First-principles data

Sc₄C₂SeS (P-6m2, #187) by DFT-r2SCAN -> Pugh's ductility index (B/G) 1.38, P-wave velocity V_P 7.83 km/s, v_t 4.76 km/s, average acoustic velocity 5.26 km/s, characteristic Debye temperature Θ 623 K, κ_min 1.5 W/m·K
Mn₄YSe₈ (R-3m, #166) by r2SCAN + spin-orbit coupling -> MAE density -0.32 MJ/m³, magnetocrystalline anisotropy (MCA) -0.16 meV per magnetic atom, magnetic polarization J (spin only) 0.55 T
Cs2ZnI4 (Pnma) by r2SCAN+rVV10 -> 5p orbital population per Cs atom (occupied states) 6.0, occupied Cs 5p band center relative to the valence band maximum -7.40 eV, 3d orbital population per Zn atom (occupied states) 10, occupied Zn 3d band center relative to the valence band maximum -5.97 eV, 5p orbital population per I atom (occupied states) 5.6, occupied I 5p band center relative to the valence band maximum -1.13 eV
CaSrAs₂ (P-62m, #189) by r2SCAN+rVV10 -> density of electronic states at ε_F 0.021 per eV per atom
Ti5Bi2 (C2/m) by DFT-r2SCAN -> B_0 106 GPa
Tl₆SBr₄ (P4/mnc, #128) by r2SCAN+rVV10 -> average Bader volume per Tl atom 30.5 Å^3, average Bader volume per S atom 25.9 Å^3, average Bader volume per Br atom 34.5 Å^3
Sr2Pt9Al16 (Immm) by DFT-r2SCAN -> ΔE_f -1.01 eV atom⁻¹
Fe₂OF₃ (Cmcm, #63) by r2SCAN+U -> m_e* (DOS) 6.6 m_e, CB effective density of states at 300 K 4.3e+20 cm^-3, ΔE to next CB (same spin) 0.00 eV, ΔE from CBM to opposite-spin CBM 2.55 eV, hole effective mass 9.4 m_e, DOS effective mass m*_DOS (holes) 16 m_e